Computed values

SrCuZn3 [Cmcm], (100) surface, 12.0 Å film by optPBE-vdW -> WF 3.66 eV
rhombohedral Sc₄Ir₂Pt(101̄1) slab [No. 166], 3.8 Å film by PBEsol -> specific surface energy 1.65 J m⁻²
tetragonal Cu₄Ge [No. 125] by r²SCAN -> density of states N(E) averaged over approximately E_F ± 0.4 eV 0.256 states/eV per atom
cubic CrRh₇ [No. 225] by PBEsol+DMFT -> largest long-lived d-shell local moment in the paramagnetic state 2.531 μ_B, instantaneous d-shell moment (maximum over sites) 3.121 μ_B
rhombohedral Ba₃Au [No. 166] by LDA -> C44 4.25 GPa
tetragonal BaAuAgGe₂(1 0 0) slab [No. 119], 9.1 Å film by PBEsol -> specific surface energy 0.84 J m⁻²
rhombohedral ordered MgSe₀.₅Te₀.₅(112̄0) slab [No. 160], 6.6 Å film by TASK -> ionization energy 5.96 eV
monoclinic LaY₄As₅ [No. 12] by HSE06 -> computed electronic band gap 0.00 eV
hexagonal TlBr [No. 194], Hg-on-Tl substitution, 1 in 18 by TPSSh -> computed largest energy gap near the Fermi level 1.283 eV, computed highest occupied to lowest unoccupied eigenvalue gap 0.817 eV, total spin magnetic moment of the cell 1 μ_B, largest local spin magnetic moment μ_spin 0.375 μ_B; vs experiment: undoped TlBr (cubic, Pm-3m): band gap = 2.64 eV (4.2 K)
rhombohedral ordered Hf₀.₇₅Zr₂.₂₅O [No. 155], P-on-O substitution (next to 3 Hf and 3 Zr), 1 in 8 by r²SCAN -> density of states N(E) averaged over approximately E_F ± 0.4 eV 0.550 states/eV per atom
cubic BaPdGe(0 0 1) slab [No. 198], 6.7 Å film by r²SCAN -> average nearest-neighbor distance ⟨d_NN⟩ 2.635 Å, slab thickness d between the centres of the outermost atoms 5.139 Å, minimum interatomic distance 2.378 Å
tetragonal CoPt₂Pd(1 1 0) slab [No. 123], 7.6 Å film by BEEF-vdW -> WF 5.36 eV
monoclinic Mg₂Si₂PAs₃ [No. 5], Ge-on-P substitution, 1 in 4 by HSE06 (remark: doubtful: it includes the strain energy of another functional's geometry) -> substitution energy 1.91 eV
9R Li(0001) slab, 22.3 Å film by PBEsol -> specific surface energy 0.55 J m⁻²
RuCo2Cu [I-4m2], (100) surface, 3.5 Å film by r²SCAN -> average nearest-neighbor distance ⟨d_NN⟩ 2.454 Å, slab thickness d between the centres of the outermost atoms 2.086 Å, minimum interatomic distance 2.420 Å
tetragonal Al₂BAs₃(1 0 0) slab [No. 119], 3.8 Å film by HSE06 -> ionization energy 5.50 eV
delafossite CuGaO₂ [No. 166], Na-on-Ga substitution, 25% Na by PBEsol -> total spin magnetic moment of the cell 2 μ_B, largest local spin magnetic moment μ_spin 0.295 μ_B
trigonal Mg₆SSe₅ [No. 157] by r²SCAN -> density 3.103 g cm⁻³, average nearest-neighbor distance ⟨d_NN⟩ 2.521 Å, a 7.245 Å, lattice constant c 6.743 Å, avg. distance from Mg to its 4 NNs 2.552 Å
Ge6SSe2Te3 [P1] by HSE06 -> computed largest energy gap near the Fermi level 0.668 eV, computed highest occupied to lowest unoccupied eigenvalue gap 0.668 eV
monoclinic W₇Mo₅(1 0 0) slab [No. 12], 13.3 Å film by EAM (force field) -> specific surface energy 2.34 J m⁻²
rhombohedral MnGeTe₃ [No. 148], free-standing 2D crystal, 1 layer by HSE06 (remark: doubtful: it includes the strain energy of another functional's geometry) -> formation energy from the elements -0.27 eV per atom
monoclinic Ca₂V₂O₇(1 1 0) slab [No. 12], 5.6 Å film by HSE06 -> electron affinity 2.89 eV
Ba2FeBiO6 [Fm-3m], (110) surface, 11.7 Å film by r²SCAN (remark: not the ground state) -> WF 4.76 eV
monoclinic Ru₂Co₂NiSi₁₀(1 1 0) slab [No. 12], 9.1 Å film by WC -> density of states N(E) averaged over approximately E_F ± 0.2 eV 0.415 states/eV per atom